r2SCAN run on Ru4Zn2Si3(110) in I4/mmm (remark: on (110), next to Ru) finished: Ea(H2* dissociation, r2SCAN) = 0.04 eV, final-state energy for H2 dissociation onto adjacent sites (r2SCAN) = -0.84 eV
r2SCAN run on Fe2Co2NiAl5 in R3m (remark: the magnetic order is undecided) finished: maximum atomic magnetic moment μ_max = 2.60 μB, magnetic polarization J = 0.00 T, abs((N_↑ − N_↓)/(N_↑ + N_↓)) at EF = 0.00 %, FM stabilisation energy against the most favourable competing order = -3 meV per magnetic atom
r²SCAN+rVV10 run on PbBr2 (lead bromide) in Pca21, (110) surface finished: E_surf = 0.2 J m-2
r2SCAN run on RbBa7Sc4Nb4O24 in Cm finished: magnetic moment per atom = 0.0 Bohr magnetons per atom
r2SCAN run on Zr3FeAl5(0001) in P-3m1 finished: E_surf = 1.8 J m-2
r2SCAN run on NaMg4Ta4WRu2 in P4/mmm finished: bulk modulus B = 74 GPa
r2SCAN run on LiTa3N4 in Pm-3m finished: modulus of rigidity = 193 GPa, Young modulus = 484 GPa
RPBE run on Pd2MnIn(110) in Fm-3m, slab: large finished: E_ads(H) from RPBE = -0.21 eV, ΔE_CO* (RPBE) = -0.69 eV, RPBE ΔΔE_ads (H − CO) = 0.49 eV
r2SCAN run on HfCu2Si2 in I4/mmm finished: bulk modulus B = 160 GPa
r2SCAN run on Cs2Pt(CN)4 in I4/mcm finished: calculated density = 3.82 g/cc, energy relative to competing phases = 19 meV atom⁻¹, atomisation energy per atom = 5.41 eV/atom
r2SCAN run on Zr24OsW7N48 in Cm (remark: the magnetic order is undecided) finished: maximum atomic magnetic moment μ_max = 0.60 μB, magnetic polarization J = 0.02 T
RPBE run on RuGa2Al4 in Cmcm, slab: large finished: E_ads(Cl) from RPBE = -1.44 eV
r²SCAN+rVV10 run on Hg5CdTe2S4 in C2 finished: magnetic moment per atom = 0.0 Bohr magnetons per atom
HSE06 run on HgSc2HfS6 in Imma finished: calculated electronic band gap = 1.6 eV
r2SCAN run on Co2Zn(001) in I4/mmm finished: r2SCAN-calculated oxygen adsorption energy ΔE_O = -0.64 eV
learned potential, on a structure that it relaxed and DFT didn't run on Ti4NiCd4(100) in I4/mmm, slab: large finished: E_ads(O) from an ML potential on its own relaxed geometry without DFT relaxation = -2.75 eV
r²SCAN+U run on Ba8GeMo7O32 in P2 finished: bulk modulus B = 63 GPa
r2SCAN run on Sr7CuIr16O48 in P31m finished: modulus of rigidity = 37 GPa, Young modulus = 99 GPa
r2SCAN run on ScTi3Sn7SbO16 in P2/m finished: volume = 16 Å³/atom
r2SCAN run on CsCuMgTe2 in I-4m2 finished: magnetic moment per atom = 0.0 Bohr magnetons per atom
HSE06 run on LaSbS3 in Pnma finished: calculated electronic band gap = 1.8 eV
QSGW run on CuGaGeTe4 in I-4 finished: calculated electronic band gap = 1.1 eV
the study of a defect (r²SCAN+rVV10, against HSE06's band edges, with one trapped carrier's self-interaction removed) run on inverse spinel zinc orthostannate in P4122, Li substituting for Zn (LiZn) finished: impurity formation energy for a Fermi level at the center of the band gap = 0.94 eV
RPBE run on WCoP(11-21) in P-62m (remark: on the CoP side of (11−21), next to Co and W) finished: activation barrier Ea for dissociating gaseous N2 on the surface, calculated with the RPBE functional = 0.37 eV, DFT-RPBE N2 dissociation barrier relative to the adsorbed molecule = 1.08 eV, RPBE transition-state energy for N2 dissociation = 0.37 eV, dissociative chemisorption energy of N2 with fragments on neighbouring sites at the RPBE level = -2.54 eV
r2SCAN run on GdAg8CuHg14Ga8S32 in P-4 (remark: the magnetic order is undecided) finished: maximum atomic magnetic moment μ_max = 6.97 μB, magnetic polarization J = 0.05 T, FM stabilisation energy against the most favourable competing order = 0.0 meV per magnetic atom
r2SCAN run on Y3Ni2RhSb3 in Pnma, neutral Y vacancy finished: vacancy-induced change in total magnetic moment = 0.00 μB
r²SCAN+rVV10 run on ordered MgHf0.25Ti0.75N2 in P2/m finished: calculated electronic band gap = 0.8 eV
r2SCAN run on Nb4V6Pt5B18(0001) in P-3m1 finished: E_surf = 1.6 J m-2
r2SCAN run on KNbO3 (potassium niobate) in P-1 finished: calculated density = 3.69 g/cc, energy relative to competing phases = 39 meV atom⁻¹, atomisation energy per atom = 5.90 eV/atom [experimental value: KNbO3 (rhombic, Amm2): density = 4.64 g/cm³]
r²SCAN+rVV10 run on Rb3TaSe4 in Pmn21 finished: formation energy = -1.3 eV/atom
r2SCAN run on NdSc(BO3)2 in R-3 (remark: without LO-TO splitting) finished: top zone-centre optical mode = 1244 cm⁻¹
HSE06+D3 run on Ge4Se7F2 in C2 finished: calculated electronic band gap = 2.8 eV